Task: estimate the r²SCAN result for Nb5As2Se2 (C2/m).
Answer: magnetic moment 0.00 μB per atom